[r2SCAN] Ga1 Pt3 V12 in Pmmm, No. 47: volume = 13.7 A^3/atom
[HSE06] In1 Li2 Te4 Tl1 in I-4, No. 82: computed lowest direct bandgap = 1.71 eV, computed electronic band gap E_g with SOC included = 1.39 eV, computed smallest same-k valence-to-conduction gap with SOC = 1.41 eV
[r2SCAN] F14 H2 Mg1 Sb2 in Pnma, No. 62: shortest H–F bond length = 0.96 Å, shortest Sb–F bond length = 1.85 Å, shortest Mg–F bond length = 1.96 Å
[r²SCAN+U] YFeW2O8 in P-1: computed lowest direct bandgap = 0.94 eV, computed electronic band gap E_g with SOC included = 0.90 eV